DFT results

According to PBEsol, the (10-10) FeNi2 surface in P-62m, hexagonal (film thickness 5.9 Å) has a surface energy of 2.5 J/m². According to PBEsol, a hydrogen atom occupying an oxygen lattice site (H_O) in LiNbO3-type MgTiO3 in R3c, rhombohedral (substituted fraction x = 1/24) has a net spin moment of the cell of 1 μB and a largest spin moment on one atom of 0.322 μB. At the LDA level, the (100) Rb2NiCl5 surface in I4mm, tetragonal (film thickness 14.1 Å) shows a net moment of 0.1 μB per atom. At the HSE06 level, the (100) Rb2PdH4 surface in I4/mmm, tetragonal (film thickness 6.0 Å) shows a computed band gap of 4.0 eV. According to WC, a cadmium atom occupying a magnesium lattice site (Cd_Mg) in SrMg4Y3 in P4/mmm, tetragonal (substituted fraction x = 1/16) has a density of states within about 0.4 eV of the Fermi level of 1.016 states/eV per atom. At the PBEsol+DMFT level, a thin (11-20)-oriented layer of CuO2Br (around 9 Å in thickness, indices relative to the ordered structure's axes, outermost Cu exchanged for Ag) shows a computed band gap of 0.0 eV. At the r2SCAN+SOC level, an aluminum atom occupying an iridium lattice site (Al_Ir) in CuNiIrS4 in Imma, orthorhombic (substituted fraction x = 1/4) shows a density of states within about 0.4 eV of the Fermi level of 0.421 states/eV per atom. According to r²SCAN, a thin (110)-oriented layer of SrSc4Zn5 (around 7 Å in thickness, indices relative to the ordered structure's axes, outermost Sr exchanged for Ba) has a work function of 3.3 eV. At the PET-OMat-S (machine-learned potential) level, the (001) PbTe2 surface in Pa-3, cubic (film thickness 7.6 Å) shows a surface energy of 0.1 J/m². According to HSE06+D3, a two-dimensional crystal of ordered Hf0.5Ti0.5SSe in C2/m, monoclinic (1-layer) has an electron affinity of 5.2 eV. At the r2SCAN+SOC level, Y6AlTe2 in P-62m, hexagonal shows a density of states within about 0.4 eV of the Fermi level of 1.200 states/eV per atom. At the r2SCAN+SOC level, V2GaC MAX phase shows a density of states within about 0.4 eV of the Fermi level of 0.562 states/eV per atom. According to WC, a two-dimensional crystal of ordered MoSe0.5Te1.5 in P2/m, monoclinic (2-layer) has a computed band gap of 1.0 eV. As measured, ZrW2O8 (P213) has a band gap of 4.0 eV (powder). According to SCAN0, ZrW2O8 in Pmn2_1, orthorhombic has a computed widest gap near the Fermi level of 6.109 eV and a computed gap between filled and empty levels of 6.109 eV. At the PBEsol level, the (11-20) NiCuAl3 surface in R3m, rhombohedral (film thickness 4.2 Å) (remark: doubtful) shows a density of states within about 0.2 eV of the Fermi level of 0.747 states/eV per atom. According to MACE-MPA-0 (machine-learned potential), the (11-20) SrLaPt2P2 surface in P-3m1, trigonal (film thickness 4.1 Å) has a surface energy of 1.0 J/m².